{"formula": "reaction Ru(acac)2(CO)2* → Ru(CH3C(O)CHC(CH2)O)(acac)(CO)2* + H* on Ru(0001) precovered with 1.3 acac per nm²", "case": "1.59 nm² cell, acac: acetylacetonate", "xc": "rev-vdW-DF2", "remark": "this method missed its lab check on clean surfaces' barriers; the barrier may be too high, as the path starts above the reactants' lowest state; any barrier to entering the layer is left out", "energy of the transition state relative to the gas-phase reactant [eV]": -2.33}
{"formula": "decomposition of surface-bound MoO2Br2 to surface-bound MoO2Br and Br on Mo(110) with 5.3 coadsorbed H atoms per nm²", "case": "simulation cell of 1.12 nm² in the surface plane", "xc": "r²SCAN+rVV10//rev-vdW-DF2", "remark": "the same calculation in rev-vdW-DF2 missed its lab check on clean surfaces' barriers", "energy of the transition state relative to the gas-phase reactant [eV]": -5.48, "energy of the transition state less that on the clean surface, both relative to the gas [eV]": 0.27}
{"formula": "(CH3)3CNH2* → CH3C(CH2)(CH3)NH2* + H* on Rh(111) already carrying 7.9 × 10¹⁴ NH/cm²", "case": "simulation cell of 1.01 nm² in the surface plane", "xc": "RPBE//rev-vdW-DF2", "remark": "the layer rearranges into a higher form than its reference, and a lower one may exist", "energy of the transition state relative to the gas-phase reactant [eV]": 3.04}
{"formula": "reaction Si2H6* → 2 SiH3* on Si-terminated C54-TiSi2(111) precovered with 4.4 CH3CH(CH3)O per nm²", "case": "simulation cell of 1.36 nm² in the surface plane", "xc": "optB88-vdW//rev-vdW-DF2", "remark": "the same calculation in rev-vdW-DF2 missed its lab check on clean surfaces' barriers; the layer has a lower arrangement that the search missed; the surface itself rearranges; counts from the reactant's rearranged layer; the top may be too high, as its layer is in a higher form than the reactant's; the search may have missed a lower arrangement of the layer; only an estimate, as no saddle converged", "energy of the transition state relative to the gas-phase reactant [eV]": 1.30}
{"formula": "the reaction Ir(MeCp)(cod)* → Ir(cyclo[CCH2CH2CHCHCH2CH2CH])(MeCp)* + H* on Ir(111) precovered with 0.6 (MeCp) per nm²", "case": "1.61 nm² cell, cod: 1,5-cyclooctadiene", "xc": "optB88-vdW//rev-vdW-DF2", "remark": "the same calculation in rev-vdW-DF2 missed its lab check on clean surfaces' barriers; any barrier to entering the layer is left out", "energy of the transition state relative to the gas-phase reactant [eV]": -0.49}
{"formula": "the reaction HCl* → Cl* + H* on Si-terminated tetragonal MoSi2(112) precovered with 3.2 CH per nm²", "case": "1.24 nm² cell", "xc": "optB88-vdW//rev-vdW-DF2", "remark": "the same calculation in rev-vdW-DF2 missed its lab check on clean surfaces' barriers; any barrier to entering the layer is left out", "energy of the transition state relative to the gas-phase reactant [eV]": -0.30}